Simulation summary

r²SCAN+rVV10//rev-vdW-DF2 gives CCHCHCHC adsorbate on RuSi(110) in the CsCl structure, terminated by both Ru and Si, carrying 14.4 preadsorbed Si per nm² (0.97 nm² of surface per periodic cell) (remark: the same calculation in rev-vdW-DF2 missed its lab check on clean surfaces; the surface itself rearranges) a formation energy referenced to gas-phase CH4 and H2 of 6.31 eV and an adsorption energy relative to that on the clean surface (positive = destabilized) of -0.98 eV.

PBEsol ΔSCF on r²SCAN+rVV10 geometries predicts that a surface Co atom (bonded to H and 9 Co, and to P of the adsorbate; 0.1 Å above the adsorbate-free surface's top heavy atom) beside intact adsorbed PH3 on adsorbate-free Co(0001) (at a coverage of 1.19/nm²) (remark: its lab check passed, but had no case like this; its calibration, in a metal, may not carry over; at best metastable, as a reacted form is lower; about the mean of a spin-split line) has a Co 2p3/2 BE (vs. E_F, one-point calibration to experiment) of 778.35 eV.